Simulation summary

| formula | space group | case | functional | result |
|---|---|---|---|---|
| rhombohedral Al$_4$C$_3$ | - | +3.6% shear strain between [1-100] and [11-20] | rMGGAC | m$_h$* (harmonic average over directions) 0.739 m0 |
| Ba$_3$MoO$_6$ | C2/m | +6.75% shear strain between [100] and [010] | SCAN0 | calculated band-gap energy 4.42 eV |
| InGaAs$_2$ | P3m1 | - | MACE-MPA-0 (machine-learned potential) | E$_{form}$ -0.27 eV per atom |
| AgZn$_5$ | Cmmm | - | r²SCAN+rVV10 | near-Fermi-level density of states (DOS, window half-width ≈ 0.2 eV) 0.268 states/eV per atom |